First-principles data

[r²SCAN] YRh3Cu2 [P6/mmm], neutral interstitial O, periodic cell with 36 atoms: largest shift of a host atom = 0.112 Å
[rVV10] TaPt2S2Se4 [Cm], neutral S vacancy (next to 2 Pt and 1 Ta), 27-atom cell, from the pure elements: formation energy = 1.98 eV